DFT results

* NiCuSi (F-43m): PET-OMat-S (machine-learned potential) (remark: without LO-TO splitting) highest optical phonon frequency at Γ 307 cm⁻¹
* Cu2HgZn (Pmmm): PET-MAD-S 1.6 (machine-learned potential) (remark: without LO-TO splitting) highest optical phonon frequency at Γ 192 cm⁻¹
* NiCuAl2 (P4/mmm): DFT-PBE (remark: without LO-TO splitting) highest optical phonon frequency at Γ 343 cm⁻¹
* InAl2P2As (Imm2): DFT-PBEsol (remark: without LO-TO splitting) highest optical phonon frequency at Γ 429 cm⁻¹
* Cd2Hg2ZnS5 (Imm2): PET-OMat-S (machine-learned potential) (remark: without LO-TO splitting) highest optical phonon frequency at Γ 276 cm⁻¹
* TiTaGe2Si2 (F222): DFT-PBEsol (remark: without LO-TO splitting) highest optical phonon frequency at Γ 381 cm⁻¹
* In5P4Sb (I-4m2): DFT-PBEsol (remark: without LO-TO splitting) highest optical phonon frequency at Γ 313 cm⁻¹
* Si3GeSn2 (P3m1): SevenNet-l3i5 (machine-learned potential) (remark: without LO-TO splitting) highest optical phonon frequency at Γ 412 cm⁻¹
* In2CS (P3m1): PET-MAD-S 1.6 (machine-learned potential) (remark: without LO-TO splitting) highest optical phonon frequency at Γ 550 cm⁻¹
* RuCuAl4 (P4/mmm): DFT-PBEsol (remark: without LO-TO splitting) highest optical phonon frequency at Γ 316 cm⁻¹
* Ni2CuSn (Ama2): PET-OMat-S (machine-learned potential) (remark: without LO-TO splitting) highest optical phonon frequency at Γ 242 cm⁻¹
* In2GaAl2Sb5 (R3m): DFT-PBE (remark: without LO-TO splitting) highest optical phonon frequency at Γ 306 cm⁻¹
* Al2PbGeI2 (P3m1): PBE+D3 (remark: without LO-TO splitting) highest optical phonon frequency at Γ 257 cm⁻¹
* Cd3F2Br4 (I4/mmm): PET-MAD-S 1.6 (machine-learned potential) (remark: without LO-TO splitting) highest optical phonon frequency at Γ 509 cm⁻¹
* Si3C2Ge (C2221): PET-OMAD-S (machine-learned potential) (remark: without LO-TO splitting) highest optical phonon frequency at Γ 731 cm⁻¹
* WMo2C3 (P-6m2): DFT (LDA) (remark: without LO-TO splitting) highest optical phonon frequency at Γ 735 cm⁻¹
* MgZnSe2 (P63mc): DFT-PBE (remark: without LO-TO splitting) highest optical phonon frequency at Γ 316 cm⁻¹
* Co2SbAsS2 (P21): PET-OMat-S (machine-learned potential) (remark: without LO-TO splitting) highest optical phonon frequency at Γ 365 cm⁻¹
* NaAu2CdGe2 (Imm2): PET-OMat-S (machine-learned potential) (remark: without LO-TO splitting) highest optical phonon frequency at Γ 180 cm⁻¹
* Ni3Sn3Bi (Cm): MACE-MPA-0 (machine-learned potential) (remark: without LO-TO splitting) highest optical phonon frequency at Γ 207 cm⁻¹
* CrIrCoPb (F-43m): PET-OMat-S (machine-learned potential) (remark: without LO-TO splitting) highest optical phonon frequency at Γ 193 cm⁻¹
* Li2TaNbO6 (R-3): DFT-PBE (remark: without LO-TO splitting) highest optical phonon frequency at Γ 868 cm⁻¹
* Mg3Cu5 (Amm2): EAM (force field) (remark: without LO-TO splitting) highest optical phonon frequency at Γ 338 cm⁻¹
* Nb2As3P (C2/m): MACE-MPA-0 (machine-learned potential) (remark: without LO-TO splitting) highest optical phonon frequency at Γ 307 cm⁻¹